DFT results

[r2SCAN with HSE06 band edges] CuBSe2 [Pna21, No. 33], point defect F(Se), at (0.11, 0.14, 0.61), Wyckoff 4a: emission width at 300 K (hole capture at charge 0) = 0.35 eV
[DFT-r2SCAN] Sc3RhC4 [Immm], (112) surface, ending in C over Sc: outer atoms move out from slab middle (C) = -0.35 Å
[DFT-r2SCAN] Sr2ZnHfS5 [Cmc21, No. 36], (010) slab, half a layer of S termination above Zn, S, Sr, Sr, S, S and Hf: surface energy = 0.64 J/m2
[r2SCAN+rVV10] defect chalcopyrite ZnGa2Te4 [I-4, No. 82], (100) slab, 2 Te termination above ZnGa2, from the bulk band edges: ionization energy = 5.77 eV
[r2SCAN+rVV10] SrPb2O2Br2 [C2/m]: calculated least direct gap with spin-orbit coupling = 2.69 eV
[r2SCAN with HSE06 band edges] YSc5N6 [C2/m, No. 12], point defect Pm(Y), at the allowed chemical potentials that minimize its formation energy: formation energy with Fermi level at valence band top (charge 0) = 0.69 eV
[DFT-r2SCAN] L12 TiCo3, (110) slab, half a layer of Co termination above TiCo: surface energy = 2.73 J/m2
[DFT-HSE06] ScPSe2S2 [P-1, No. 2], (010) slab, Se termination above S, from the bulk band edges: ionization energy = 6.86 eV
[r2SCAN with HSE06 band edges] BaHf(BO3)2 [R-3c, No. 167], point defect V(O), at the allowed chemical potentials that minimize its formation energy (remark: further charges may be stable): formation energy with Fermi level at valence band top (charge +2) = -5.16 eV, formation energy with Fermi level at valence band top (charge +1) = -1.14 eV, formation energy with Fermi level at valence band top (charge 0) = 2.04 eV, formation energy with Fermi level at valence band top (charge -1) = 7.41 eV, formation energy with Fermi level at valence band top (charge -2) = 13.30 eV
[DFT-r2SCAN] Nb10Si7 [P-31m, No. 162], (0001) slab, half a layer of Nb termination above 3 Nb: surface energy = 2.22 J/m2
[DFT-r2SCAN] NbAu2 [P6/mmm, No. 191], (10-11) slab, Au termination above Nb: tensile surface stress averaged over directions = 2.8 N/m
[DFT-r2SCAN] V3O5F [Pmn21]: formation energy = -2.76 eV/atom
[r2SCAN+rVV10] Sc2GeTe4 [C2/m, No. 12], (20-1) slab, Te termination above Sc: outer atoms move out from slab middle (Te) = 0.13 Å
[DFT-r2SCAN] BaSrAg2Te2F2 [P4mm, No. 99], self-localized electron (remark: no self-trapped carrier was found): trapping energy = 0.00 eV
[DFT-r2SCAN] Sr2Sn [Pnma, No. 62], point defect V(Sn)^{0}, tin chemical potential at its upper limit: formation energy = 3.10 eV
[DFT-r2SCAN] Cu3MnS4 [I-42m], (001) surface, ending in half a plane of Cu over 2 S: outer atoms move out from slab middle (Cu) = -1.99 Å
[DFT-HSE06] YBi(AsO4)2 [I-4m2, No. 119], (110) slab, 2 O termination above BiAs, from the bulk band edges: electron affinity = 3.57 eV
[DFT-HSE06] Sr6Si2O [P21/c], (10-1) surface, ending in Sr over Sr and Sr, from the bulk band edges: electron affinity = 1.57 eV
[DFT-HSE06] Sr4CaO5 [I4/m, No. 87], (110) slab, SrO termination above SrO, from the bulk band edges: ionization energy = 4.57 eV
[r2SCAN with HSE06 band edges] AgMnO4 [P21/c, No. 14], point defect W(Mn): transition level above valence band (0/-1) = 0.16 eV, transition level below conduction band (0/-1) = 1.28 eV
[DFT-HSE06] MgB12C2 [Imma, No. 74], point defect P(C): transition level above valence band (+1/0) = 2.89 eV, transition level below conduction band (+1/0) = 0.05 eV
[r2SCAN with HSE06 band edges] Zn2Te3O8 [C2/c, No. 15], point defect Zn(Te), 4e Wyckoff site, (x, y, z) = (0, 0.87, 0.25) (remark: further charges may be stable): transition level above valence band (-1/-2) = 1.50 eV, transition level below conduction band (-1/-2) = 3.25 eV
[DFT-r2SCAN] CdAl4As4S [R3m, No. 160], Al_Cd–Cd_Al double antisite, charge: 0: energy to exchange two nearby atoms = 0.41 eV
[r2SCAN with HSE06 band edges] Sc4In2O9 [P-3c1, No. 165], point defect Zr(Sc), Wyckoff position 4d (1/3, 2/3, 0.02): unpaired electrons (charge +1) = 0.00, unpaired electrons (charge 0) = 1, unpaired electrons (charge -1) = 0.00